First-principles data

Compound & Case & Theory & Remark & ΔBE(V 2p3/2) vs. V bonded to O and 3 Cl in VOCl3(g) [eV] & Core-hole screening (final-state) term of the V 2p3/2 shift relative to V bonded to O and 3 Cl in gaseous VOCl3 [eV] \\
\hline
α-cristobalite SiO2(101) with 4.9 single silanols per nm² & V atom (in Cl2HOV; bonded to O and 2 Cl, and to O of the surface) of the adsorbed product of the step O-VCl3* + H2O → O-VCl2(OH)* + HCl (earlier: VCl4 binds at O-H and loses Cl as HCl), coverage 0.61 per nm² & r²SCAN ΔSCF on r²SCAN+rVV10 geometries & not checked against measurements; the product may have lower forms; less sure, as electrons probably drifted into a level that the hole pulls down; about the mean of a spin-split line; less sure for a transition metal in a compound & -1.92 & -0.66 \\